DFT results

PBEsol+D3 gives BSi$_2$P (I$\bar{4}$2d) (pressure: 2 GPa) (remark: without LO-TO splitting) a highest-frequency Γ mode without LO–TO splitting of 794 cm^-1.